Calculated properties

clean (101) facet of anatase-phase TiO$_2$, ordered monolayer of the alcohol C18H38O (R-OH → RO* + H*, R = octadecyl, H* on a surface anion), 3.45 molecules per nm², 2 per cell | optB88-vdW on rev-vdW-DF2 geometries (remark: this kind of calculation missed its lab check; such changes were mostly too negative; protons moved, so the layer isn't quite the equation's product) | coating-induced work function change Δφ from the vacuum level shift under flat-band conditions: -1.72 eV
clean W(110), ordered monolayer of the alkyne C20H38 (R-C≡CH → RCC* + ½ H2, R = octadecyl), 3.54 molecules per nm², 1 per cell | r2SCAN+rVV10 on rev-vdW-DF2 geometries (remark: this kind of calculation missed its lab check; such changes were mostly too negative) | work function change upon coating: -1.19 eV
clean Cu(100), ordered monolayer of the alkyne C6H10 (R-C≡CH → RCC* + ½ H2, R = butyl), 4.51 molecules per nm², 2 per cell | BEEF-vdW on rev-vdW-DF2 geometries (remark: this kind of calculation missed its lab check; such changes were mostly too negative) | work function change upon coating: -1.60 eV
unfunctionalized Cu$_2$O(111), ordered monolayer of the carboxylic acid C19H38O2 (R-COOH → RCOO* + H*, R = octadecyl, H* on a surface anion), 4.84 molecules per nm², 3 per cell | optB88-vdW on rev-vdW-DF2 geometries (remark: this kind of calculation missed its lab check; such changes were mostly too negative; a non-stoichiometric surface may be more stable; not every molecule is bonded to the surface; protons moved, so the layer isn't quite the equation's product; includes a rearrangement of the surface) | coating-induced work function change Δφ from the vacuum level shift under flat-band conditions: -1.55 eV
bare (-111)-oriented monoclinic HfO$_2$ surface, ordered monolayer of the alcohol C4H10O (R-OH → RO* + H*, R = butyl, H* on a surface anion), 4.58 molecules per nm², 2 per cell | optB88-vdW on rev-vdW-DF2 geometries (remark: this kind of calculation missed its lab check; such changes were mostly too negative; protons moved, so the layer isn't quite the equation's product) | coating-induced work function change Δφ from the vacuum level shift under flat-band conditions: -1.55 eV
β-Si$_3$N$_4$(0001) with OH at 6.0 × 10¹⁴ cm⁻² and NH at 6.0 × 10¹⁴ cm⁻², ordered monolayer of the silanetriol C2H8O3Si (O-H* + R-Si(OH)3 → O-Si(OH)2R* + H2O, R = ethyl), 4 molecules per nm², 2 per cell | optB88-vdW on rev-vdW-DF2 geometries (remark: this kind of calculation missed its lab check; such changes were mostly too negative; the silanes aren't cross-linked) | coating-induced work function change Δφ from the vacuum level shift under flat-band conditions: -1.66 eV
bare Ru(0001), ordered monolayer of the alkyne C8H6 (R-C≡CH → RCC* + ½ H2, R = phenyl), 3.97 molecules per nm², 2 per cell | r2SCAN+rVV10 on rev-vdW-DF2 geometries (remark: this kind of calculation missed its lab check; such changes were mostly too negative) | work function change upon coating: -1.23 eV
bare (001)-oriented monoclinic WO$_3$ surface, ordered monolayer of the sulfonic acid C10H5F17O3S (R-SO3H → RSO3* + H*, R = 1H,1H,2H,2H-perfluorodecyl, H* on a surface anion), 3.69 molecules per nm², 2 per cell | optB88-vdW on rev-vdW-DF2 geometries (remark: this kind of calculation missed its lab check; such changes were mostly too negative; protons moved, so the layer isn't quite the equation's product) | coating-induced work function change Δφ from the vacuum level shift under flat-band conditions: 0.13 eV
bare α-Al2O3(0001), ordered monolayer of the phosphonic acid C18H39O3P (R-PO(OH)2 → RPO3H* + H*, R = octadecyl, H* on a surface anion), 3.41 molecules per nm², 2 per cell | r2SCAN+rVV10 on rev-vdW-DF2 geometries (remark: this kind of calculation missed its lab check; such changes were mostly too negative; protons moved, so the layer isn't quite the equation's product; includes a rearrangement of the surface) | coating-induced work function change Δφ from the vacuum level shift under flat-band conditions: 0.03 eV
unfunctionalized TiN(100), ordered monolayer of the alkyne C10H18 (R-C≡CH → RCC* + ½ H2, R = octyl), 3.74 molecules per nm², 1 per cell | BEEF-vdW on rev-vdW-DF2 geometries (remark: this kind of calculation missed its lab check; such changes were mostly too negative) | work function change upon coating: 0.84 eV
bare (-111)-oriented monoclinic ZrO$_2$ surface, ordered monolayer of the thiol C6H6S (R-SH → RS* + H*, R = phenyl, H* on a surface anion), 2.25 molecules per nm², 1 per cell | optB88-vdW on rev-vdW-DF2 geometries (remark: this kind of calculation missed its lab check; such changes were mostly too negative) | coating-induced work function change Δφ from the vacuum level shift under flat-band conditions: -0.50 eV
H/Si(100)-(2×1) (1 H on each dimer atom), ordered monolayer of the alkene C12H7F17 (Si-H* + R-CH=CH2 → Si-CH2CH2R*, R = 1H,1H,2H,2H-perfluorodecyl), 2.26 molecules per nm², 2 per cell | optB88-vdW on rev-vdW-DF2 geometries (remark: this kind of calculation missed its lab check; such changes were mostly too negative) | coating-induced work function change Δφ from the vacuum level shift under flat-band conditions: -0.07 eV
clean Mo(110), ordered monolayer of the thiol C12H23F3S (R-SH → RS* + ½ H2, R = 12,12,12-trifluorododecyl), 4.77 molecules per nm², 1 per cell | optB88-vdW on rev-vdW-DF2 geometries (remark: this kind of calculation missed its lab check; such changes were mostly too negative; noisy by about 0.05 eV) | work function change upon coating: -0.75 eV
unfunctionalized GaN(10-10), ordered monolayer of the thiol C8H18S (R-SH → RS* + H*, R = octyl, H* on a surface anion), 4.06 molecules per nm², 2 per cell | optB88-vdW on rev-vdW-DF2 geometries (remark: this kind of calculation missed its lab check; such changes were mostly too negative) | coating-induced work function change Δφ from the vacuum level shift under flat-band conditions: -0.86 eV
α-cristobalite SiO$_2$(101) surface with 4.9 single silanol groups per nm², ordered monolayer of the silanetriol C12H25F3O3Si (O-H* + R-Si(OH)3 → O-Si(OH)2R* + H2O, R = 12,12,12-trifluorododecyl), 2.45 molecules per nm², 1 per cell | r2SCAN+rVV10 on rev-vdW-DF2 geometries (remark: this kind of calculation missed its lab check; such changes were mostly too negative; the silanes aren't cross-linked) | coating-induced work function change Δφ from the vacuum level shift under flat-band conditions: 0.39 eV
bare Co(0001), ordered monolayer of the carboxylic acid C3H6O2 (R-COOH → RCOO* + ½ H2, R = ethyl), 3.81 molecules per nm², 1 per cell | optB88-vdW on rev-vdW-DF2 geometries (remark: this kind of calculation missed its lab check; such changes were mostly too negative; noisy by about 0.05 eV) | work function change upon coating: -1.36 eV